Calculated properties

formula, method, result
"substitutional Sb on Si site 1 of plane 3, with 4 Si nearest neighbors, in sample 3 of an amorphous Ni0.50Si0.50 contact to Si", HSE06 with spin–orbit coupling, "E_seg (bulk → site) -0.72 eV; change in electron barrier height (ΔΦ_B,n) -0.945 eV"
"Ga for Si in plane 3 (site 1, with 2 Ge and 2 Si as neighbours) at a contact of amorphous Ni0.50(Si,Ge)0.50 on Si0.5Ge0.5, sample 1", "r2SCAN (our DFT code, on VASP's structure)", "E_seg (bulk → site) -0.18 eV; change in electron barrier height (ΔΦ_B,n) 0.433 eV"
Al(OH) insertion into H3Si-SiHCl2, CCSD(T) at the basis limit, insertion barrier height 119.20 kJ mol⁻¹; product energy relative to separated reactants -66.60 kJ mol⁻¹
"substitutional Ga on Si site 1 (1 Ge and 3 Si neighbors) in layer 2 of the a-Ti0.62(Si,Ge)0.38/Si0.5Ge0.5 interface (sample 3)", "r2SCAN (VASP, relaxed, k points: 4)", "E_seg (bulk → site) -0.32 eV; change in electron barrier height (ΔΦ_B,n) 0.093 eV; V_doped − V_undoped 0.806 Å³"
SiH2 insertion into H3CH2Si-OH, CCSD(T) at the basis limit, binding energy (BE) of the intermediate complex 64.72 kJ mol⁻¹; insertion barrier height -22.33 kJ mol⁻¹; product energy relative to separated reactants -203.80 kJ mol⁻¹
"substitutional P on Ge site 4 (4 Ti, 1 Ge and 2 Si neighbors) in the amorphous Ti0.62(Si,Ge)0.38 contact film on Si0.5Ge0.5 (sample 1)", r2SCAN, V_doped − V_undoped -1.37 Å³; residual energy after dopant removal 0.00012 eV; unsigned residual change in volume following dopant removal 0.27 Å³
a Σ13(134) grain boundary in Cu with O in hole 1, "r2SCAN (our DFT code, on a learned potential's structure)", resistance-area product 0.55 fΩ m²
boron (charge state +1) diffusing along Si³⁺-O-Si⁴⁺ bridge 17 (bond angle 145°) in model B of the SiO2/Si(001) interface, PET-MAD (a learned potential), migration barrier 0.95 eV